Calculated properties

Task: estimate the HSE06 on r²SCAN geometries result for an O atom (bonded to 2 In and 1 Zn; 3.62 Å from the defect) at an O vacancy (charge 0; the missing O was bonded to 2 In and 2 Ga; nearest metals Ga at 1.8 Å, In at 1.9 Å, Ga at 2.4 Å, In at 2.6 Å and Ga at 3.4 Å) in amorphous InGaZnO4 of low density (5.53 g/cm³) (remark: such values missed their lab check; a learned potential made the glass).
Answer: quadrupole coupling C_Q of ¹⁷O 5.67 MHz

Task: estimate the LAK on r²SCAN geometries result for an O atom (bonded to 4 Zn; 2.85 Å from the defect) at interstitial H (charge -1; as H on metal; nearest metals Zn at 1.6 Å, Zn at 1.7 Å, In at 3.3 Å, Zn at 3.5 Å and In at 3.6 Å) in amorphous In-Zn-O with In:Zn = 1:1 (remark: such values missed their lab check; a learned potential made the glass; usually not the lowest form at this charge).
Answer: quadrupole coupling C_Q of ¹⁷O 1.52 MHz

Task: estimate the r2SCAN meta-GGA result for an O atom (bonded to 2 In and 1 Ga; 2.80 Å from the defect) at an O vacancy (charge +2; the missing O was bonded to 4 In; nearest metals In at 2.3 Å, In at 2.5 Å, In at 2.6 Å, Zn at 3.2 Å and In at 3.4 Å) in a-InGaZnO (In:Ga:Zn = 4:2:3) (remark: such values missed their lab check; a learned potential made the glass).
Answer: quadrupole coupling C_Q of ¹⁷O 3.11 MHz and field-gradient asymmetry η 0.07

Q: What does HSE06 on r²SCAN geometries give for an O atom (bonded to 3 In and 1 Ga at 1.96 to 2.44 Å) in amorphous In-Ga-O with In:Ga = 3:1 (defect-free, quenched sample 7) (remark: such values missed their lab check; a learned potential made the glass)?
A: The quadrupole coupling C_Q of ¹⁷O is -3.30 MHz.

Task: estimate the LAK on r²SCAN geometries result for an O atom (bonded to 1 In, 1 Ga and 2 Zn; 2.81 Å from the defect) at an O vacancy with one H 3.1 Å away (charge -1; as H on metal; the missing O was bonded to 1 Ga and 2 Zn; the metals nearest to the vacant site are Zn at 1.6 Å, Ga at 1.6 Å, Zn at 2.2 Å, Zn at 2.6 Å and In at 3.3 Å) in amorphous In-Ga-Zn oxide (In:Ga:Zn = 2:1:1) (remark: such values missed their lab check; a learned potential made the glass; the structure isn't a minimum in HSE06; it may ionize in a larger cell; metals trap two of the electrons, and in HSE06 such forms are almost never as stable as charge +1).
Answer: quadrupole coupling C_Q of ¹⁷O 3.68 MHz

Task: estimate the r2SCAN meta-GGA result for an O atom (bonded to 1 In and 2 Ga at 1.83 to 2.09 Å) in amorphous In-Ga-Zn oxide (In:Ga:Zn = 1:3:2) (defect-free, quenched sample 6) (remark: such values missed their lab check; a learned potential made the glass).
Answer: quadrupole coupling C_Q of ¹⁷O 5.25 MHz and field-gradient asymmetry η 0.24

Task: estimate the HSE06 on r²SCAN geometries result for an O atom (bonded to 1 Ga and 3 Zn; to 1 Ga and 2 Zn without the defect; 2.74 Å from the defect) at an O vacancy holding two H (charge 0; as two H on metals; the missing O was bonded to 1 Ga and 3 Zn; nearest metals Ga at 1.6 Å, Zn at 2.1 Å, Zn at 2.2 Å, Zn at 3.0 Å and Zn at 3.5 Å) in amorphous Ga-Zn-O with Ga:Zn = 1:5 (remark: such values missed their lab check; a learned potential made the glass; includes a lasting rearrangement of the glass).
Answer: quadrupole coupling C_Q of ¹⁷O -1.16 MHz

Q: What does r2SCAN meta-GGA give for an O atom (bonded to 3 In and 1 Zn; 3.37 Å from the defect) at an O vacancy (charge 0; the missing O was bonded to 3 In and 1 Zn; nearest metals In at 2.1 Å, In at 2.1 Å, Zn at 2.6 Å, In at 2.9 Å and Zn at 3.7 Å) in a-InGaZnO (In:Ga:Zn = 10:1:1) (remark: such values missed their lab check; a learned potential made the glass)?
A: The quadrupole coupling C_Q of ¹⁷O is 3.05 MHz and the field-gradient asymmetry η is 0.76.

Q: What does HSE06 on r²SCAN geometries give for an O atom (bonded to 1 In and 2 Ga; 3.45 Å from the defect) at an O vacancy (charge 0; the missing O was bonded to 3 In; nearest metals In at 1.6 Å, In at 1.9 Å, In at 2.3 Å, In at 3.3 Å and In at 3.5 Å) in amorphous In-Ga-O with In:Ga = 2:1 (remark: such values missed their lab check; a learned potential made the glass)?
A: The quadrupole coupling C_Q of ¹⁷O is 4.56 MHz.

Task: estimate the HSE06 on r²SCAN geometries result for an O atom (bonded to 1 In, 1 Ga and 1 Zn; 3.14 Å from the defect) at an O vacancy (charge +2; the missing O was bonded to 1 In and 2 Ga; nearest metals In at 1.9 Å, Ga at 2.5 Å, Ga at 2.6 Å, Ga at 3.0 Å and Ga at 3.3 Å) in a-InGaZnO (In:Ga:Zn = 2:3:1) (remark: such values missed their lab check; a learned potential made the glass).
Answer: quadrupole coupling C_Q of ¹⁷O -2.23 MHz

Q: What does HSE06 on r²SCAN geometries give for an O atom (bonded to 2 Ga and 1 Zn; 3.04 Å from the defect) at an O vacancy (charge +2; the missing O was bonded to 2 Ga and 1 Zn; nearest metals Ga at 2.0 Å, Ga at 2.4 Å, Zn at 2.7 Å, Ga at 3.5 Å and Ga at 3.7 Å) in amorphous Ga-Zn-O with Ga:Zn = 1:1 (remark: such values missed their lab check; a learned potential made the glass; the sign means little, as η is near 1)?
A: The quadrupole coupling C_Q of ¹⁷O is 5.24 MHz.

Task: estimate the HSE06 on r²SCAN geometries result for an O atom (bonded to 1 Ga and 3 Zn; to 1 Ga and 2 Zn without the defect; 3.69 Å from the defect) at an O vacancy (charge +2; the missing O was bonded to 1 Ga and 2 Zn; nearest metals Zn at 2.1 Å, Zn at 2.1 Å, Ga at 2.5 Å, Zn at 2.9 Å and Zn at 3.3 Å) in amorphous Ga-Zn-O with Ga:Zn = 1:2 (remark: such values missed their lab check; a learned potential made the glass; includes a lasting rearrangement of the glass).
Answer: quadrupole coupling C_Q of ¹⁷O -3.22 MHz

Task: estimate the LAK on r²SCAN geometries result for an O atom (bonded to 1 In and 2 Ga; 1.56 Å from the defect) at interstitial H (charge -1; as a hydroxyl; nearest metals Ga at 2.4 Å, Ga at 2.5 Å, Ga at 2.6 Å, Ga at 2.6 Å and In at 2.8 Å) in amorphous In-Ga-O with In:Ga = 1:2 (remark: such values missed their lab check; a learned potential made the glass; metals trap two of the electrons, and in HSE06 such forms are almost never as stable as charge +1; includes a lasting rearrangement of the glass).
Answer: quadrupole coupling C_Q of ¹⁷O 4.11 MHz

Q: What does HSE06 on r²SCAN geometries give for an O atom (bonded to 1 In and 2 Ga; 3.10 Å from the defect) at an O vacancy holding one H (charge -1; as H on metal; the missing O was bonded to 1 In, 1 Ga and 1 Zn; nearest metals In at 1.6 Å, Zn at 1.9 Å, Ga at 2.1 Å, Ga at 3.1 Å and Ga at 3.3 Å) in a-InGaZnO (In:Ga:Zn = 1:2:1) (remark: such values missed their lab check; a learned potential made the glass; it may ionize in a larger cell; metals trap two of the electrons, and in HSE06 such forms are almost never as stable as charge +1; includes a lasting rearrangement of the glass)?
A: The quadrupole coupling C_Q of ¹⁷O is 4.81 MHz.

Task: estimate the LAK on r²SCAN geometries result for an O atom (bonded to 3 In and 1 Ga; 3.28 Å from the defect) at an O vacancy holding one H (charge -1; as H on metal; the missing O was bonded to 2 In, 1 Ga and 1 Zn; nearest metals In at 1.7 Å, Ga at 1.8 Å, Zn at 2.3 Å, In at 2.5 Å and Zn at 3.8 Å) in a-InGaZnO (In:Ga:Zn = 4:1:1) (remark: such values missed their lab check; a learned potential made the glass; metals trap two of the electrons, and in HSE06 such forms are almost never as stable as charge +1).
Answer: quadrupole coupling C_Q of ¹⁷O 2.62 MHz

Q: What does LAK on r²SCAN geometries give for an O atom (bonded to 1 In, 1 Ga and 2 Zn; to 1 Ga and 2 Zn without the defect; 3.76 Å from the defect) at an O vacancy holding one H (charge -1; as H on metal; the missing O was bonded to 1 In, 1 Ga and 2 Zn; nearest metals Ga at 1.8 Å, Zn at 1.8 Å, In at 2.4 Å, Zn at 2.4 Å and Ga at 2.6 Å) in a-InGaZnO (In:Ga:Zn = 3:2:1) (remark: such values missed their lab check; a learned potential made the glass; it may ionize in a larger cell; metals trap two of the electrons, and in HSE06 such forms are almost never as stable as charge +1)?
A: The quadrupole coupling C_Q of ¹⁷O is 3.82 MHz.